hybrid DFT (HSE06) run on GeCrTe3 (R-3), sheet, 2 layers finished: electron affinity = 4.29 eV